Calculated properties

Q: What does r2SCAN shifted to the HSE06 gap give for K3 N2 Na1 O5 (No. 71)?
A: The refractive index at long wavelengths is 1.55, the electronic permittivity is 2.40, the refractive index at 589 nm is 1.57, the birefringence at long wavelengths is 0.252, the birefringence at 589 nm is 0.193 and the onset of direct absorption at 1 per μm is 1.99 eV.

Q: What does r2SCAN+U+rVV10 shifted to the HSE06 gap give for Br3 Cu1 Fe1 I1 (No. 1)?
A: The refractive index at long wavelengths is 2.30, the electronic permittivity is 5.30, the refractive index at 589 nm is 3.58, the birefringence at long wavelengths is 0.167, the birefringence at 589 nm is 0.684 and the onset of direct absorption at 1 per μm is 2.00 eV.